First-principles data

Q: What does ωB97M-V/SMD//B3LYP-D4 give for the aqueous oxidation of the Si-As bond of SiH2(OH)-AsH2 (a cluster model of arsenic-doped silicon) by ClO⁻ (microsolvated by 3 additional waters, 1 mol/L etchant, concerted oxidation) (remark: this method missed its lab check; only the oxidant's O transfer was searched, and its Cl transfer may be much faster)?
A: The gas-phase electronic energy component of the Gibbs free energy of activation at 25 °C is -90.7 kJ mol⁻¹, the solvation contribution to the Gibbs free energy of activation (implicit solvent, 25 °C) is 56.7 kJ mol⁻¹, the ZPE contribution to ΔG‡ at 25 °C is 12.9 kJ mol⁻¹, the thermal enthalpy term ΔH‡_therm of the Gibbs energy of activation at 25 °C is -3.3 kJ mol⁻¹ and the entropic component of the activation free energy (−TΔS, 25 °C) is 59.9 kJ mol⁻¹.

Q: What does DFT-PBEsol give for Ni/wurtzite ZnO(10-10) (single adatom, bare surface) (remark: the same calculation in r2SCAN+rVV10 missed its lab check on metal adatoms; the adatom is metastable, as it's lower once it enters or rearranges the surface)?
A: The adsorption energy relative to the free atom (negative = bound) is -2.850 eV.

Task: estimate the DFT-PBEsol result for the band of the bend of OH bonded to Al and Si (one mode per cell) at the reacting site before the step Al-O-H* + Hf(NMe2)4 → Al-O-Hf(NMe2)3* + HNMe2 (earlier: AlMe3 monomer binds at O-H and loses Me as CH4, then H2O replaces the grafted group's Me with OH, releasing CH4 (twice)) on α-cristobalite SiO2(101) with 4.9 single silanols per nm² (1.6 nm² cell) (remark: not checked against measurements).
Answer: IIR per cell (E ⊥ surface) 110 km/mol

Q: What does DFT-r2SCAN give for Ta diffusion in bulk Rh (remark: this method missed its lab check)?
A: The Em(Ta_Rh–V_Rh) is 2.01 eV.

Q: What does r²SCAN+rVV10 give for a freestanding (100)-oriented ZrO2 thin film 6 cation layers thick, cut from the ferroelectric orthorhombic Pca2_1 phase (polar axis c, 1×2 cell, bare, 2 Lu for Zr and 1 O vacancy per 51 Å² cell, dopants in the middle layers) (remark: not checked against measurements; the doped film is only metastable; includes a rearrangement of a face)?
A: The solution energy of lutetium for host + bixbyite Lu2O3 → Lu-doped host + monoclinic ZrO2 is 0.581 eV per Lu and the doping-induced change in vacuum-level offset (absolute value) is 0.29 eV.

Task: estimate the r²SCAN on HSE06 geometries result for the carbon-silicon pair (C_O–Si_Zr) in monoclinic zirconium(IV) oxide (charge -1, spin 1/2, on the O site with 4 Zr at a mean 2.21 Å, about C1 symmetry, nucleus: O with 3 Zr at 2.04 to 2.17 Å, 3.12 Å from the atom with the most spin) (remark: this charge is never the stable one).
Answer: ¹⁷O quadrupolar coupling constant CQ -0.70 MHz and ∫(ρ↑ − ρ↓) dV over the atom's Voronoi cell 0.025 electrons

Task: estimate the LAK ΔSCF on r²SCAN geometries result for an In atom (neighbours O at 2.01, 2.06, 2.11 and 2.16 Å; nearest metal Zn at 2.92 Å; 2.59 Å from the defect) at an O vacancy (charge +2; the missing O was bonded to 2 In and 1 Ga; nearest metals Ga at 1.8 Å, In at 2.4 Å, In at 2.6 Å, Zn at 3.2 Å and In at 3.5 Å) in amorphous In-Ga-Zn oxide (In:Ga:Zn = 5:1:6) (remark: not checked against measurements; a learned potential made the glass; without the cell's charged background, about 0.2 eV higher per unit of positive charge).
Answer: ΔBE(In 3d) relative to the In mean in the defect-free film 0.64 eV

Q: What does PBEsol ΔSCF on r²SCAN+rVV10 geometries give for a surface Hf atom (bonded to 6 O and H; 1.7 Å below the adsorbate-free surface's top heavy atom) beside intact adsorbed Hf(NEt2)4 on (-111)-oriented monoclinic HfO2 after surface hydroxylation (2.3 × 10¹⁴ terminal and 2.3 × 10¹⁴ bridging OH groups/cm²) (areal coverage of 0.57 per square nanometer) (remark: its lab check passed, but had no case like this; at best metastable, as a reacted form is lower; less sure, as electrons probably drifted into a level that the hole pulls down; less sure for a transition metal in a compound)?
A: The EB(Hf 4f7/2) − EB(substrate Hf 4f7/2) is 0.02 eV.

Q: What does CCSD(T)//ωB97X-D3(BJ) give for gaseous SnCl3(OMe) (name: trichloro(methoxo)tin) (remark: not checked against measurements)?
A: The vertical IE is 11.02 eV, the AIE is 10.15 eV, the EA (vertical) is 0.87 eV, the adiabatic EA is 2.14 eV and the negative-ion vertical detachment energy is 3.39 eV.

Q: What does PBEsol at r²SCAN's lattice give for the vacancy-hydrogen pair (Va_C–H_i) in cubic diamond (carbon) (charge -2, Cs symmetry, local vibrational mode: the 2nd highest of 2, a bend or wag of H across its bond to C) (remark: may depend on the cell's size and k-points)?
A: The harmonic frequency ω is 1399 cm^-1.

Task: estimate the r²SCAN+rVV10//rev-vdW-DF2 result for the dissociation of adsorbed CCHCH2CHCCHCHC into adsorbed CCHCHCHCCHCHC and H on Pt(111) (remark: not checked against measurements).
Answer: ΔrE for separately adsorbed species 0.10 eV

Task: estimate the BEEF-vdW on rev-vdW-DF2 geometries result for an ordered monolayer of the alkyne C12H5F17 (R-C≡CH → RCC* + ½ H2, R = 1H,1H,2H,2H-perfluorodecyl) on bare Ru(0001) (2.27 molecules per nm², 1 per cell) (remark: not checked against measurements).
Answer: monolayer formation energy per molecule from the uncoated substrate and the vapor (negative values favorable) -2.71 eV and work function of the bare surface 5.23 eV

Task: estimate the HSE06 on r²SCAN+rVV10 geometries result for Pbca HfO2 doped with 6.25% La on the cation sublattice, with 1.56% charge-compensating plus 3.12% uncompensated vacancies on the O sublattice (fully relaxed, single Hf30La2O61 SQS) (remark: not checked against measurements).
Answer: theoretical band gap (counting any defect levels) 1.17 eV

Q: What does DFT-r2SCAN give for a Ga vacancy with added 2 H near the interface of pseudomorphic Al0.25Ga0.75N on GaN(0001) (4.2 Å into the Al0.25Ga0.75N from interface 1, the Ga face, (0001), of GaN against Al0.25Ga0.75N) (remark: one site in one model; not checked against measurements)?
A: The binding energy (positive if bound) relative to 2 separate atoms of interstitial H 5.0 Å into the Al0.25Ga0.75N (Fermi level at mid-gap of GaN) is 7.08 eV and the binding energy (positive if bound) relative to 2 separate atoms of interstitial H 5.0 Å into the Al0.25Ga0.75N (Fermi level at the CBM of GaN) is 7.15 eV.

Q: What does DFT-r2SCAN give for Ia-3 In2O3 with 4.8×10²⁰ La atoms/cm³ occupying 1.56% of the In positions (charge-neutral periodic doping, site bonded to 6 oxygen atoms, cell fixed to the undoped r2SCAN lattice, dopant site symmetry 2, no spin-orbit interaction) (remark: not checked against measurements; another form is close in energy, and other methods may prefer it)?
A: The conduction band velocity renormalization v/v_undoped at the nominal Fermi level for one electron per dopant (corrected for Brillouin-zone folding) is 0.99, the conduction-band spectral weight after unfolding, at the energy one electron per impurity atom would reach is 98 %, the La-derived fraction of the conduction band (CB) at the nominal Fermi level for one electron per impurity is 0.2 % and the contribution of the replaced host atom to the conduction band before doping, at the Fermi level for one electron per dopant is 0.9 %.

Task: estimate the HSE06 ΔSCF on r²SCAN geometries result for an O atom (neighbours Ga at 1.81 Å (which has 4 O), Zn at 1.94 Å (4 O), Zn at 2.02 Å (4 O), Zn at 2.21 Å (4 O)) in amorphous gallium-zinc oxide (1:2 Ga:Zn) (defect-free quenched configuration #4) (remark: not checked against measurements; a learned potential made the glass).
Answer: ΔBE(O 1s) relative to the O mean in the defect-free film 0.15 eV